DFT results

compound	system	theory	remark	oxygen K-edge absorption threshold shift ΔE relative to the same atom in the absence of the defect [eV]	centre-of-gravity shift of the O K-edge absorption spectrum with respect to the same atom in the defect-free cell [eV]
amorphous Ga-Zn oxide (Ga:Zn = 5:1)	O atom (neighbours Ga at 1.85 Å (which has 4 O), Ga at 1.92 Å (4 O), Ga at 1.97 Å (4 O); 1.42 Å from the defect) at an O vacancy (charge +2; the missing O was bonded to 3 Ga; nearest metals Ga at 2.0 Å, Ga at 2.2 Å, Ga at 2.2 Å, Ga at 3.1 Å and Ga at 3.6 Å)	r²SCAN with a full core hole	such values missed their lab check; a learned potential made the glass	-0.07	-0.76